{"formula": "HfO2(-111) (monoclinic, clean surface)", "case": "S atom (in SH; bonded to H, and to Hf of the surface) of reacted H2S (split into SH (on Hf) and H (on O)), coverage 0.76 per nm²", "xc": "r2SCAN+rVV10", "remark": "other products may be lower", "S–H bond length [Å]": 1.34, "distance from adsorbate S to the bonded surface Hf atom [Å]": 2.57, "z coordinate relative to the highest non-hydrogen atom of the slab without adsorbate [Å]": 1.1}
{"formula": "the gas-phase dissociation InO2 → InO + O", "xc": "r2SCAN-D4//ωB97X-D3(BJ)", "remark": "not checked against measurements", "BDE at 0 K [eV]": 2.77}